First-principles data

r2SCAN+rVV10 predicts that a substitutional Ni impurity at the Cu site in CuAu-ordered CuInS2 (on 1 of 8 sublattice sites) (remark: doubtful: it includes the strain energy of another functional's geometry) has a substitution energy of 0.66 eV.

DFT-LDA gives a neutral In antisite on the As site (next to 1 Al and 3 In) in ordered In0.75Al0.25P0.5As0.5 [R3m] (32-atom supercell) (remark: doubtful) a total magnetization of the cell of 0.207 μB and a largest local spin magnetic moment μ_spin of 0.056 μB.

rev-vdW-DF2 gives a (11-20) slab of delta-WN [P-6m2] (8.5 Å thin film) (remark: doubtful: it includes the strain energy of another functional's geometry) a surface energy per unit area of 2.08 J m⁻².

GGA-PBEsol gives a substitutional Bi impurity at the Sn site in Mg2SnSe3 [Immm] (on 1 of 5 sublattice sites) a substitution energy of 1.20 eV.

PBE+D3(BJ) gives a 2D sheet of TaHfSe4 [P2/m] (layer count 1) a vacuum work function of 4.80 eV.

As measured, CsCl (Pm-3m) has a static permittivity of 7.2 (infrared reflectivity oscillator fit). GGA-PBE predicts that β-CsCl has a static ε_r of 6.5.

GGA-PBE predicts that the (001) surface of Ir2Co3 [Immm] (6.5 Å film) has a magnetization M of 1.29 Bohr magnetons per atom.

GGA-PBE gives ordered Mg0.5Cd0.5S0.5Se0.5 [P3m1] a theoretical min. direct gap of 1.369 eV.

r2SCAN meta-GGA predicts that a (11-20) slab of TiNb3C2N2 [P-6m2] (6.1 Å thin film) has a surface energy per unit area of 2.94 J m⁻².

HSE06@PBE gives a neutral Sn interstitial in Mg2SnSiN4 [I-4] (32-atom cell) (remark: doubtful) a theoretical widest band gap in the vicinity of the Fermi level of 0.764 eV.

r2SCAN meta-GGA gives a film with its surfaces parallel to the (001) planes of MgO (thickness ~8 Å, Zn replacing the outermost Mg atoms) an average nearest-neighbor distance of 2.098 Å, a vertical distance between the top and bottom atoms of 6.396 Å and a substituent–host NN distance in the slab of 2.098 Å.

DFT-LDA predicts that P substituting for S (site 2 of 3) in Hf2TiS3Se3 [P3m1] (16.7% P) (remark: doubtful) has a total magnetization of the cell of 0.109 μB and a largest local spin magnetic moment μ_spin of 0.035 μB.

GGA-PBE predicts that ordered AlAs0.75P0.25 [P-43m] has a harmonic mean of the directional hole effective masses of 0.254 m0, a Voigt–Reuss–Hill shear modulus of 41.40 GPa, a VRH Young's modulus of 104.0 GPa, a highest phonon frequency at q = 0 for the cell used in the calculation of 386.0 cm-1, an AlP–AlAs mixing energy (F-43m endmembers as reference) of 5.819 meV per atom and a Poisson's ratio (Hill) of 0.256.

GGA-PBE gives ordered ZnSn0.5Ge0.5O3 [R3] a volume per atom of 11.1 Å³/atom.

GGA-PBEsol gives a substitutional Ge impurity at the P site in CaCuP [P6_3/mmc] (on 1 of 8 sublattice sites) a substitution energy of 1.31 eV.

DFT-LDA gives Li6VBr2Cl6 [Fm-3m] a volume per atom of 17.4 Å³/atom.

PET-MAD-S 1.6+D3(BJ) (machine-learned potential) predicts that ordered Hf0.25Zr0.75SiS [I4mm] has a bulk elastic modulus of 129 GPa.

GGA-PBE gives a (11-20) slab of NiCu3 [R-3m] (7.5 Å thin film) a vacuum work function of 4.16 eV.

GGA-PBEsol predicts that a (100) slab of TiNiGe2 [Pmn2_1] (5.8 Å thin film) has a surface energy per unit area of 1.33 J m⁻².

GGA-PBE gives a (100) slab of HfO2 [Pca2_1] (5.2 Å thin film) (remark: doubtful: it includes the strain energy of another functional's geometry) a surface energy per unit area of 1.21 J m⁻².

GGA-PBEsol gives Sb substituting for Sn in KRbSn2O3 [R-3m] (1 in 8) a cell length a of 6.019 Å, a c lattice constant of 14.54 Å, an average distance from the dopant site to its 3 nearest neighbors of 1.997 Å and a change in cell volume per atom of -1.685 %.

GGA-PBE predicts that anti-ThCr2Si2-type La2BiO2 has a density of electronic states g(E) within roughly 0.4 eV on either side of the Fermi level of 0.175 states/eV per atom.

r2SCAN meta-GGA predicts that the (001) surface of Ti2Pd3 [Cmcm] (4.6 Å film) has a density of electronic states g(E) within roughly 0.2 eV on either side of the Fermi level of 0.890 states/eV per atom.

SCAN gives a substitutional Cd impurity at the Ga site (site 1 of 3) in ordered Ga0.6Al0.4As [Cm] (on 1 of 9 sublattice sites) a theoretical gap between the highest occupied and lowest unoccupied levels of 0.000 eV.